First-principles data

formula; case; theory; remark; adsorption energy before reaction (negative if bound) [eV]; reaction energy (from the separated reactants to the separated products) [eV]; reaction energy (from the separated reactants to the separated products, at the best site found) [eV]; reaction energy (from the separated reactants to the adsorbed products, before desorption) [eV]; desorption energy of the gaseous product [eV]
hydroxylated α-cristobalite SiO2(101) (single silanols, 4.9 OH/nm²); "reaction O-WF4(OH)* + H2O → O-WF3(OH)2* + HF (co-reactant's ligand exchange; following O-H* + WF6 → O-WF5* + HF and then O-WF5* + H2O → O-WF4(OH)* + HF; the grafted W is bonded to one O of the surface), calculated in a cell of 1.63 square nanometers"; rev-vdW-DF2//r2SCAN+rVV10; not checked against measurements; -0.82; 0.28; 0.23; -0.26; 0.54